Simulation summary

Crystal; Space group; Theory; Remark; Calculated absorption threshold measured from the band-gap energy [eV]; Absorption threshold for vertical transitions at α = 10 μm⁻¹ [eV]; Coefficient of direct absorption for 589 nm light [per μm]; Maximum theoretical PV efficiency for a 0.5-micrometer-thick absorber (direct absorption only) [%]
trigonal Dy2CF2; P-3m1; r²SCAN shifted to the HSE06 gap; 4f levels left out; 0.18; 2.19; 6.5; 19.4
orthorhombic Ba2Ge2Te5; Pna21; r²SCAN+rVV10 shifted to the HSE06 gap; -; 0.24; 1.89; 16; 26.6
monoclinic CeCaNa2Br8; P2/m; r²SCAN+rVV10 shifted to the HSE06 gap; -; 0.15; 2.18; 3.4; 22.1
monoclinic VZrO4; P21/c; r²SCAN+U shifted to the HSE06 gap; -; 0.17; 3.77; 0.00; 10.7
monoclinic ScMnY2S6; P21/c; r²SCAN shifted to the HSE06 gap; -; 0.02; 2.03; 11; 30.8
W2MoSe4S2; P3m1; r²SCAN+rVV10 shifted to the HSE06 gap; -; 1.01; 2.16; 8.1; 8.7
monoclinic MnY4Se7; Cm; r²SCAN+rVV10 shifted to the HSE06 gap; -; 0.79; 3.11; 0.82; 13.2
triclinic HfFeRbS3; P-1; r²SCAN shifted to the HSE06 gap; -; 0.08; 1.60; 9.6; 25.8
monoclinic ThPbTl2S4; P2/m; r²SCAN+rVV10 shifted to the HSE06 gap; -; 0.45; 3.13; 0.00; 13.2
monoclinic C8H7O2RbTe; P21/c; r²SCAN+rVV10 shifted to the HSE06 gap; -; 0.11; 3.40; 0.00; 7.4
rhombohedral BiRbTe2; R-3m; r²SCAN+rVV10 shifted to the HSE06 gap; -; 0.26; 2.12; 9.1; 21.0
monoclinic Ag2CeCaBr8; P2/m; r²SCAN+rVV10 shifted to the HSE06 gap; -; 0.03; 1.53; 18; 31.8
orthorhombic HfCe2Se5; Pnma; r²SCAN shifted to the HSE06 gap; -; 0.13; 2.73; 1.8; 28.2
tetragonal EuSrH2Cl2; P4mm; r²SCAN shifted to the HSE06 gap; -; 0.13; 3.58; 0.00; 6.7
tetragonal BeCu2SiTe4; I-42m; r²SCAN+rVV10 shifted to the HSE06 gap; -; 0.33; 1.74; 10; 20.5
monoclinic C13H10BF2N3; Cc; r²SCAN+rVV10 shifted to the HSE06 gap; -; 0.03; 2.41; 0.00; 14.5